rev-vdW-DF2 gives subsurface interstitial C under the TiN(100) surface (1.4 C atoms/nm², most stable site 2.15 to 4.3 Å deep) (remark: this method missed its lab check on pure metals; a host atom moved far off its site; reference state: run without spin, though it may be magnetic) a ΔE vs. C(ads) of 2.59 eV.